DFT results

PtTa [Pmma, #51] by r2SCAN (remark: the magnetic order is undecided) -> largest atomic magnetic moment 0.25 Bohr magnetons, μ_0M_s 0.00 T, absolute value of the spin polarization at E_F 0.00 %, FM stabilisation energy against the most favourable competing order -3 meV per magnetic atom
MoNO7Se [I4cm, #108] by r2SCAN+rVV10 -> E_f -0.92 eV atom⁻¹
K3Mg4Ga4(NO)F24·H2O [P1], (1-10) surface by r2SCAN -> γ_surf 0.57 J m-2
ordered NaHg0.5Zn0.5Br2(101) surface [I-42m, #121] by r2SCAN -> γ_surf 0.05 J m-2